Compound	Space group	Theory	Result
Li4MnNb2WO12	P1, no. 1	HSE06	theoretical energy gap including spin-orbit interaction 3.20 eV
Pt3Bi4Te2	P31m, no. 157	r²SCAN+rVV10	modulus of elasticity in shear 20.1 GPa; tensile modulus 53.5 GPa; Poisson ratio 0.33; theoretical density 11.8 g cm⁻³; bulk modulus B 52.1 GPa; universal elastic anisotropy index 1.2